Computed values

B on N's site next to B on N's site in h-BN [P63/mmc] (at the measured lattice, charge +1, spin 1/2, about Cs symmetry, nucleus: B with 2 N at 1.44 to 1.45 Å and 1 B at 1.79 Å, 1.79 Å from the atom with the most spin, mean of 2 alike) was studied in DFT-HSE06 (remark: in a test radical the isotropic part was over 25% off the all-electron value), where its smallest-magnitude principal value of the ¹¹B hyperfine tensor equals -7.45 MHz, its middle ¹¹B hyperfine tensor eigenvalue (ordered by magnitude) equals -8.90 MHz, its ¹¹B hyperfine tensor eigenvalue of largest magnitude equals -9.65 MHz and its core-polarization contribution to the ¹¹B isotropic hyperfine coupling constant equals 0.27 MHz.